First-principles data

formula & space group & case & theory & remark & defect formation energy [eV] \\
\hline
Pt2CuAl3 & P-4m2, no. 115 & neutral Al-site vacancy (next to 5 Al, 1 Cu and 4 Pt), 24-atom supercell, referenced to the pure elements & PET-OMAD-S (machine-learned potential) & - & 2.80 \\
Ba5Sr2Ca5 & C2/m, no. 12 & neutral Ca antisite on the Ba site (next to 2 Ba, 8 Ca and 4 Sr), 36-atom supercell, referenced to the pure elements & BEEF-vdW & doubtful: it includes the strain energy of another functional's geometry & 0.15 \\